Simulation summary

formula  space group  system  functional  remark  result
H4MnO2Cl2  C2/m  uniaxially strained by -3% along [001]  DFT-HSE06  not the ground state  theoretical bandgap energy 4.91 eV
Ca2MgHg4Ga3  P-4m2  -  DFT-PBEsol  -  cell volume per atom 22.5 Å³ per atom